r2SCAN+rVV10 gives GeSi₅C₅Sn [P3m1] a N(E) within ~0.4 eV of EF of 0.107 states/eV per atom.